Simulation summary

Within PBE+D3(BJ), ordered Ge0.5Si0.5N (space group No. 156) is found to have a harmonic average of the effective mass of holes over crystal directions of 0.524 m_0.

ZnGeSb2 (space group R3m) was studied in AM05, where its D(E) averaged from about 0.2 eV below to about 0.2 eV above EF equals 0.235 states/eV per atom and its ⟨vF⟩ equals 4.984 10⁵ m/s.

Within PBE, Co3PdSi4 (space group No. 146) (at 8 GPa) is found to have a D(E) averaged from about 0.2 eV below to about 0.2 eV above EF of 0.411 states/eV per atom.

Hf2SiN4 (space group No. 227) (biaxially strained by +2% in the (111) plane) was studied in r²SCAN, where its cell length a equals 8.707 Å, its D_calc equals 8.882 g/cm³, its average nearest-neighbor distance ⟨dNN⟩ equals 1.945 Å, its shortest Hf–neighbor distance in the first coordination shell equals 2.196 Å, its first-shell Hf bond distance (max.) equals 2.200 Å and its perpendicular strain ε⊥ along the (111) normal equals -1.166 %.

Within PBE, Zn4SSeTe2 (space group Pm) (at 1.5 GPa) is found to have a CBM effective mass of 0.10 m_0.

ordered Mg0.5Zn0.5Au3 (space group No. 123) was studied in r²SCAN, where its computed energy band gap equals 0.00 eV.

Within MACE-MPA-0+D3(BJ) (machine-learned potential), LuIn2GaO6 (space group No. 146) is found to have a stiffness matrix element C44 of 66.74 GPa, a Voigt-Reuss-Hill Poisson ratio ν_VRH of 0.319, a polycrystalline longitudinal elastic wave velocity vl of 5.707 km s⁻¹, a S-wave velocity of the polycrystalline material of 2.943 km s⁻¹ and a Debye characteristic temperature from elastic data of 426.1 K.

Within r²SCAN, Ga2AlP2As (space group P3m1) is found to have a computed energy band gap of 1.82 eV.

LuScTa2O8 (space group No. 5) (biaxially strained by -1% in the (001) plane) was studied in MACE-MPA-0 (machine-learned potential), where its atomic volume equals 11.6 Å³/atom.

Hg3STe2 (space group I-4m2) was studied in Stillinger-Weber (force field), where its stiffness matrix element C44 equals 20.20 GPa, its Voigt-Reuss-Hill Poisson ratio ν_VRH equals 0.351, its polycrystalline longitudinal elastic wave velocity vl equals 2.958 km s⁻¹, its S-wave velocity of the polycrystalline material equals 1.418 km s⁻¹ and its Debye characteristic temperature from elastic data equals 151.8 K.

LaIn3 (space group Pm-3m) was studied in PET-OMAD-S (machine-learned potential), where its polycrystalline longitudinal elastic wave velocity vl equals 3.499 km s⁻¹, its S-wave velocity of the polycrystalline material equals 1.881 km s⁻¹ and its Debye characteristic temperature from elastic data equals 211.2 K. Measurements on it find a Debye temperature of 168.5 K (calorimetric, from lattice specific heat above 20 K).

Within PBE, Fe3NiB4 (space group No. 6) is found to have a cell length a of 3.993 Å, a cell length b of 2.957 Å, a lattice parameter c of 5.414 Å, a D_calc of 7.000 g/cm³, an average nearest-neighbor distance ⟨dNN⟩ of 1.961 Å and a lattice parameter β (conventional cell) of 90.70 deg.